Simulation summary

When LaCuTe2 (Pnma, #62) is calculated with DD-r2SCANH with spin-orbit coupling, the DD-r2SCANH minimum direct gap minus fundamental gap is 0.00 eV. We ran r2SCAN on Ca3PoO6 (R-3) and found that its net magnetic moment μ is 0.00 μB/atom.